DFT results

trigonal MoSiC2 (P3m1) / WC (remark: doubtful: it includes the strain energy of another functional's geometry) / heat of formation 0.27 eV atom⁻¹
tetragonal ordered LiCl0.75Br0.25 (P4/mmm) / PW91 (remark: doubtful: it includes the strain energy of another functional's geometry) / heat of formation -1.78 eV atom⁻¹
orthorhombic VTiGe2Si2 (F222) / PBEsol / volume 14.0 Å^3/atom
trigonal ordered In0.5Ga0.5As (P3m1) / vdW-DF2 / heat of formation -0.25 eV atom⁻¹
monoclinic Cd7SeSTe5 (Cm) / SCAN / me* 0.08 m0
InGaSe3, 2D sheet, uniaxial strain of -2% in the sheet plane, transverse to the shortest primitive vector / LDA (remark: doubtful) / E_vac − E_CBM 6.02 eV
monoclinic ordered Sc0.5Al0.5N (Cm), -3% uniaxial strain parallel to [001] / PET-OMat-S (machine-learned potential) / volume 12.2 Å^3/atom
defect chalcopyrite HgGa2S4 (I-4) / PBEsol / unit-cell edge length a 5.511 Å / lattice parameter c 10.23 Å / mass density 5.004 g/cm^3 / mean distance to the closest neighbouring atom 2.322 Å / shortest Ga–neighbor distance in the first coordination shell 2.286 Å / largest Ga–ligand distance in the first coordination shell 2.288 Å; vs measured: a = 5.507, c = 10.23 Å (defect chalcopyrite, 298 K), density = 5 g/cm³ (defect chalcopyrite)
trigonal In3GaTeSe3 (P3m1), biaxially strained by -2.4% in the (0001) plane / PBE+D3(BJ) / strain perpendicular to the (0001) plane 1.402 %
hexagonal close-packed Ru / LDA / electronic DOS in a window of about ±0.2 eV centered on the Fermi energy 0.771 states/eV per atom / Fermi-surface average of vF 6.749 10⁵ m/s
beta-Si3N4, biaxially strained by +2% in the (10-10) plane / PBE / me* 0.50 m0; vs measured: Si3N4 (amorphous): electron mass = 0.5 m_e (film, approximate value)
LaAgOS (P3m1) / HSE06 / calculated direct band gap 1.071 eV
monoclinic TeSe5 (C2), biaxially strained by +1.2% in the (001) plane / PBE+D3(BJ) / calculated band gap 0.28 eV
CoPd2Fe (P2/m) / PET-OMat-S (machine-learned potential) / frequency of the lowest Γ-point optical mode (negative values denote imaginary frequencies) 39.19 cm^-1
monoclinic CrVCN (Cm) / PBEsol (remark: not the ground state) / mass density 6.317 g/cm^3 / mean distance to the closest neighbouring atom 2.004 Å / unit-cell edge length a 4.970 Å / b 2.925 Å / lattice parameter c 4.958 Å / conventional unit cell angle β 109.8 degrees
CdI2-type MnI2, at p = 2 GPa / rev-vdW-DF2 (remark: not the ground state) / unit-cell edge length a 4.023 Å / lattice parameter c 6.498 Å / mass density 5.630 g/cm^3 / mean distance to the closest neighbouring atom 2.854 Å / shortest I–neighbor distance in the first coordination shell 2.854 Å / largest I–ligand distance in the first coordination shell 2.854 Å; vs measured: MnI2 (CdI2 type, P-3m1) at ambient pressure: a = 4.146, c = 6.829 Å (298 K); MnI2 (P-3m1) at ambient pressure: density = 5 g/cm³ (given as specific gravity)
trigonal SnSSe (P3m1), P3m1 configuration, 40% heteroatomic pairs / PBEsol+D3(BJ) (remark: doubtful: it includes the strain energy of another functional's geometry) / heat of formation -0.46 eV atom⁻¹
monoclinic HfZr2O6 (C2), -2% uniaxial strain parallel to [001] / PBE / largest O–ligand distance in the first coordination shell 1.962 Å / mean lateral strain ε_lat 0.873 %
ZrNF (F-43m), +1% uniaxial strain along [001] / PBEsol (remark: without LO-TO splitting) / maximum zone-center phonon frequency (no LO-TO splitting) 522 cm^-1
tetragonal SrLaGaO4 (I4mm), biaxially strained by -1% in the (100) plane / HSE06@PBE / calculated direct band gap 5.471 eV
trigonal GaAlAsSb (P3m1), keeping the GaAlPSb lattice / LDA / frequency of the lowest Γ-point optical mode (negative values denote imaginary frequencies) 42.01 cm^-1
Fe4Co3Ni (Pmm2), +2% biaxial strain in the (010) plane / PBEsol / unit-cell edge length a 2.525 Å / b 8.109 Å / lattice parameter c 4.335 Å / mass density 8.586 g/cm^3 / mean distance to the closest neighbouring atom 2.454 Å / shortest Ni–neighbor distance in the first coordination shell 2.439 Å
tetragonal Re6InGeC2 (P4/mmm) / PBE / volume 13.9 Å^3/atom
orthorhombic Ru3Ir (Pmm2) / PBE / volume 13.9 Å^3/atom